Simulation summary

Q: What does DFT-PBE give for the Co-Ga-Sn compound Co₃Ga₂Sn₂ [Cm]?
A: The computed energy band gap is 0.00 eV.

Q: What does PBE0 give for Sn₂Ge₂SSe₃ [Pm] (biaxially strained by +1.6% in the (001) plane) (remark: doubtful: the k-points may have missed a band edge, or a crossing of bands)?
A: The computed energy band gap is 1.77 eV.

Q: What does r2SCAN0 give for the lanthanum lead hafnium oxide La₂PbHfO₆ [R-3]?
A: The computed energy band gap is 4.31 eV.

Q: What does HSE06@PBE give for the calcium lead zirconium oxide CaPbZr₂O₆ [Amm2] (at p = 8 GPa)?
A: The computed energy band gap is 4.16 eV.